{"formula": "ordered Mg0.5Zn0.5Sn2O3", "sg": "Cm", "case": "2D slab, 2-layer-thick film", "xc": "SevenNet-l3i5+D3(BJ) (machine-learned potential)", "cleavage energy Ecl [J m-2]": 0.34}
{"formula": "Tl2O", "sg": "R-3m", "case": "2D slab, 1-layer-thick film", "xc": "rev-vdW-DF2", "cleavage energy Ecl [J m-2]": 0.29}